crystal & symmetry & system & theory & result \\
\hline
SrPd2Al2 & I4/mmm & wavelength: 633, thickness: 10 & PBEsol & smallest principal plasma frequency ħω_p 5.48 eV; intermediate-to-maximum principal plasma frequency ratio 1; reflectance (633 nm) 79 %; plasmonic quality factor −ε1/ε2 at 633 nm 1.97; L* 88; CIELAB red–green component -5 \\
orthorhombic SrNbO₃ & - & - & r²SCAN & smallest principal plasma frequency ħω_p 4.63 eV; intermediate-to-maximum principal plasma frequency ratio 0.99; integrated solar absorptance A_sol of an optically flat surface 36 %; visible light transmittance of a film 10 nm thick 97 %; plasmonic quality factor −ε1/ε2 at 633 nm 3.77; reflectance (633 nm) 77 % \\
NbWO₂Cl₄ & No. 8 & - & r²SCAN & smallest principal plasma frequency ħω_p 0.07 eV; intermediate-to-maximum principal plasma frequency ratio 0.14; integrated solar absorptance A_sol of an optically flat surface 68 %; visible light transmittance of a film 10 nm thick 94 %; plasmonic quality factor −ε1/ε2 at 633 nm 0.00; reflectance (633 nm) 19 % \\
MgHf₃S₆ & No. 12 & - & r2SCAN+rVV10 & smallest principal plasma frequency ħω_p 1.90 eV; intermediate-to-maximum principal plasma frequency ratio 0.99; integrated solar absorptance A_sol of an optically flat surface 62 %; visible light transmittance of a film 10 nm thick 89 %; plasmonic quality factor −ε1/ε2 at 633 nm 0.00; reflectance (633 nm) 10 % \\
In₈Sn₂O₁₅ & No. 15 & wavelength: 633, thickness: 10 & r²SCAN & smallest principal plasma frequency ħω_p 2.95 eV; intermediate-to-maximum principal plasma frequency ratio 0.96; energy width ΔE of the transparent range above the lowest plasmon resonance 3.05 eV; reflectance (633 nm) 1 %; plasmonic quality factor −ε1/ε2 at 633 nm 0.00; L* 17 \\
KNaCaCuO₂ & No. 119 & - & r²SCAN & smallest principal plasma frequency ħω_p 2.39 eV; intermediate-to-maximum principal plasma frequency ratio 1; integrated solar absorptance A_sol of an optically flat surface 68 %; visible light transmittance of a film 10 nm thick 86 %; plasmonic quality factor −ε1/ε2 at 633 nm 1.43; reflectance (633 nm) 60 % \\
La₃AlO₅ & No. 123 & - & r²SCAN & smallest principal plasma frequency ħω_p 1.14 eV; intermediate-to-maximum principal plasma frequency ratio 1; integrated solar absorptance A_sol of an optically flat surface 57 %; visible light transmittance of a film 10 nm thick 74 %; plasmonic quality factor −ε1/ε2 at 633 nm 0.51; reflectance (633 nm) 51 % \\
Cu5S2Cl3 & C2 & wavelength: 555, thickness: 200 & PBEsol & smallest principal plasma frequency ħω_p 1.87 eV; intermediate-to-maximum principal plasma frequency ratio 0.73; energy width ΔE of the transparent range above the lowest plasmon resonance 0.42 eV; reflectance (555 nm) 13 %; plasmonic quality factor −ε1/ε2 at 555 nm 0.00; L* 40 \\
ScS (scandium monosulfide) & No. 194 & - & r2SCAN+rVV10 & smallest principal plasma frequency ħω_p 3.55 eV; intermediate-to-maximum principal plasma frequency ratio 0.75; integrated solar absorptance A_sol of an optically flat surface 49 %; visible light transmittance of a film 10 nm thick 60 %; plasmonic quality factor −ε1/ε2 at 633 nm 0.67; reflectance (633 nm) 56 % \\
Sr₂LaBiAlO₄ & No. 129 & - & r²SCAN & smallest principal plasma frequency ħω_p 0.01 eV; intermediate-to-maximum principal plasma frequency ratio 1; integrated solar absorptance A_sol of an optically flat surface 54 %; visible light transmittance of a film 10 nm thick 94 %; plasmonic quality factor −ε1/ε2 at 633 nm 0.00; reflectance (633 nm) 44 % \\
SrLa₂Bi₂O₂ & No. 139 & - & r²SCAN & smallest principal plasma frequency ħω_p 0.15 eV; intermediate-to-maximum principal plasma frequency ratio 1; integrated solar absorptance A_sol of an optically flat surface 46 %; visible light transmittance of a film 10 nm thick 86 %; plasmonic quality factor −ε1/ε2 at 633 nm 0.00; reflectance (633 nm) 60 % \\
Mg3Cd5SbN & P4mm & wavelength: 800, thickness: 10 & r²SCAN & smallest principal plasma frequency ħω_p 0.04 eV; intermediate-to-maximum principal plasma frequency ratio 1 \\
CsNdCuTe₃ & No. 160 & - & r²SCAN & smallest principal plasma frequency ħω_p 0.73 eV; intermediate-to-maximum principal plasma frequency ratio 1; integrated solar absorptance A_sol of an optically flat surface 71 %; plasmonic quality factor −ε1/ε2 at 1550 nm 0.68; reflectance (1550 nm) 58 %; difference in %R between polarizations (λ = 1550 nm) 34 points \\
orthorhombic CaNbO₃ & - & - & r²SCAN & smallest principal plasma frequency ħω_p 3.88 eV; intermediate-to-maximum principal plasma frequency ratio 0.95; integrated solar absorptance A_sol of an optically flat surface 48 %; visible light transmittance of a film 10 nm thick 96 %; plasmonic quality factor −ε1/ε2 at 633 nm 0.96; reflectance (633 nm) 42 % \\
MgSc₃CrZr₃N₈ & No. 166 & wavelength: 633, thickness: 10 & r²SCAN & smallest principal plasma frequency ħω_p 4.07 eV; intermediate-to-maximum principal plasma frequency ratio 0.99; energy width ΔE of the transparent range above the lowest plasmon resonance 0.00 eV; reflectance (633 nm) 8 %; plasmonic quality factor −ε1/ε2 at 633 nm 0.00; L* 42 \\
Bi4In8Ga4O21 & Cm & wavelength: 633, thickness: 10 & r²SCAN & smallest principal plasma frequency ħω_p 0.14 eV; intermediate-to-maximum principal plasma frequency ratio 1; energy width ΔE of the transparent range above the lowest plasmon resonance 0.24 eV; reflectance (633 nm) 7 %; plasmonic quality factor −ε1/ε2 at 633 nm 0.00; L* 46 \\
K₃C₄S & No. 166 & - & r2SCAN+rVV10 & smallest principal plasma frequency ħω_p 0.10 eV; intermediate-to-maximum principal plasma frequency ratio 1; integrated solar absorptance A_sol of an optically flat surface 67 %; visible light transmittance of a film 10 nm thick 91 %; plasmonic quality factor −ε1/ε2 at 1064 nm 2.54; reflectance (1064 nm) 61 % \\
Hf₂CCl₂ & No. 164 & - & r²SCAN & smallest principal plasma frequency ħω_p 0.23 eV; intermediate-to-maximum principal plasma frequency ratio 1; integrated solar absorptance A_sol of an optically flat surface 50 %; visible light transmittance of a film 200 nm thick 5 %; plasmonic quality factor −ε1/ε2 at 555 nm 0.00; reflectance (555 nm) 41 % \\
Sr₆MgNiAg₄ & No. 38 & - & r²SCAN & smallest principal plasma frequency ħω_p 2.88 eV; intermediate-to-maximum principal plasma frequency ratio 0.89; integrated solar absorptance A_sol of an optically flat surface 35 %; visible light transmittance of a film 10 nm thick 43 %; plasmonic quality factor −ε1/ε2 at 633 nm 0.81; reflectance (633 nm) 64 % \\
Ca₄ZrN₃ & No. 11 & wavelength: 633, thickness: 10 & r²SCAN & smallest principal plasma frequency ħω_p 0.47 eV; intermediate-to-maximum principal plasma frequency ratio 0.65; energy width ΔE of the transparent range above the lowest plasmon resonance 0.00 eV; reflectance (633 nm) 19 %; plasmonic quality factor −ε1/ε2 at 633 nm 0.00; L* 51 \\
Sr2LaY2Se4I2 & P-3m1 & - & r2SCAN+rVV10 & smallest principal plasma frequency ħω_p 0.16 eV; intermediate-to-maximum principal plasma frequency ratio 1; integrated solar absorptance A_sol of an optically flat surface 57 %; visible light transmittance of a film 200 nm thick 6 %; plasmonic quality factor −ε1/ε2 at 555 nm 0.00; reflectance (555 nm) 9 % \\
Sn₂SbO₆ & No. 136 & - & r²SCAN & smallest principal plasma frequency ħω_p 2.45 eV; intermediate-to-maximum principal plasma frequency ratio 1; integrated solar absorptance A_sol of an optically flat surface 74 %; visible light transmittance of a film 200 nm thick 4 %; plasmonic quality factor −ε1/ε2 at 555 nm 0.00; reflectance (555 nm) 12 % \\
Na₃SnBi₂ & No. 74 & - & r2SCAN+rVV10 & smallest principal plasma frequency ħω_p 2.30 eV; intermediate-to-maximum principal plasma frequency ratio 0.96; integrated solar absorptance A_sol of an optically flat surface 36 %; visible light transmittance of a film 10 nm thick 45 %; plasmonic quality factor −ε1/ε2 at 1064 nm 0.00; reflectance (1064 nm) 68 % \\
Sr2TaO4 & I4/mmm & - & r²SCAN & smallest principal plasma frequency ħω_p 0.58 eV; intermediate-to-maximum principal plasma frequency ratio 1; integrated solar absorptance A_sol of an optically flat surface 65 %; visible light transmittance of a film 10 nm thick 94 %; plasmonic quality factor −ε1/ε2 at 633 nm 0.00; reflectance (633 nm) 23 % \\